As measured, Bi2O3 (α (bismite), P21/c) has a density of 9.37 g/cm³ (calculated from unit cell, X-ray density). As measured, Bi2O3 (β, tetragonal, P-421c) has a band gap of 2.58 eV. Calculations on epsilon-bismuth oxide with HSE06 yield a calculated smallest direct gap of 3.20 eV, a theoretical density of 8.08 g/cc and a formation energy with respect to competing phases of -47 meV per atom.
Calculations on Ge7SiO16 (Fmmm) with r2SCAN yield a theoretical density of 6.02 g/cc, a formation energy with respect to competing phases of 29 meV per atom and an E_coh of 5.16 eV per atom.
With r2SCAN, we obtain for ZrMnSi (P4/nmm) a formation energy from the elements of -0.72 eV per atom.
Calculations on Li8ThO6 (R-3) with r2SCAN yield a total magnetic moment per atom of 0.00 Bohr magnetons per atom.
Calculations on V2Mo4O17 (P-1) with HSE06 yield a calculated smallest direct gap of 2.65 eV.
With RPBE, we obtain for the CsNi20N4 (010) surface (Cmmm) a surface formation energy of 0.19 J/m2.
Calculations on TbLu3Br6 (P2/m) with r²SCAN+rVV10 yield a bulk elastic modulus of 15 GPa.
With r2SCAN, we obtain for Lu7AgGe4O20 (P-1) a total magnetic moment per atom of 0.00 Bohr magnetons per atom.